{"formula": "Sc4AuSiC2", "sg": "P-6m2", "xc": "DFT-r2SCAN", "principal EFG component Vzz at the Si site [×10²¹ V/m²]": -9.37, "silicon electric field gradient (EFG) asymmetry parameter": 0.00, "principal EFG component Vzz at the C site [×10²¹ V/m²]": 0.60, "carbon electric field gradient (EFG) asymmetry parameter": 0.00}
{"formula": "Ba6NiPd2Au", "sg": "R3", "xc": "DFT-r2SCAN", "principal EFG component Vzz at the Ni site [×10²¹ V/m²]": -0.33, "nickel electric field gradient (EFG) asymmetry parameter": 0.00, "magnitude of the Ni quadrupole coupling constant [MHz]": 1.28, "highest zero-field quadrupole resonance frequency of the Ni nuclei [MHz]": 0.638}